Computed values

r²SCAN+rVV10 gives a lone molybdenum adatom on monolayer WSe$_2$ a distance to the nearest Se atom (at its lowest site) of 2.84 Å, a height above the clean surface's outermost atom (at its lowest site) of 2.11 Å, a Bader charge (at its lowest site) of 0.34 e and a magnitude of its Hirshfeld spin moment (at its lowest site) of 5.02 μB.